Computed values

bare Ru(0001) slab, surface Ru atom (bonded to 9 Ru, and to Hf of the adsorbate; 0.1 Å below the adsorbate-free surface's top heavy atom) beside intact adsorbed Hf(OEt)4, θ = 0.63 nm⁻²; r²SCAN+rVV10; min. Ru-Ru bond distance: 2.54 Å; largest bond length d(Ru–Ru): 2.88 Å; Ru(surface)-Hf(adsorbate) bond distance: 2.61 Å